First-principles data

| crystal | space group | case | method | ionization potential [eV] |
|---|---|---|---|---|
| cadmium monoantimonide(0 1 0) surface | Pbca | 8.4 Å slab | DFT (PBE) | 4.45 |
| diantimony tritelluride | Pnma | 2D form, 1L | PBE+D3(BJ) | 4.79 |